First-principles data

Crystal  Case  Functional  Remark  Result
a free-standing (100) film of 8 cation layers cut from anatase (I41/amd) TiO2  2×1 cell, with 2 H2O taken up on each face per 72 Å² cell  PBEsol on r2SCAN+rVV10 geometries  not checked against measurements; these methods wrongly put other TiO2 phases below rutile  energy relative to the bulk rutile (P42/mnm) phase and free H2O at 0 K 30.8 meV per cation; energy of the crystal that it was cut from relative to the bulk rutile (P42/mnm) phase -63.4 meV per cation
freestanding rutile-type GeO₂ (P42/mnm) nanosheet with (110) faces and a thickness of 4 cation layers  2×1 slab model with a 36 Å² cross section, 5 H₂O added to each of its two faces  LDA on r2SCAN+rVV10 geometries  not checked against measurements  energy relative to the bulk rutile (P42/mnm) phase and free H2O at 0 K -475.7 meV per cation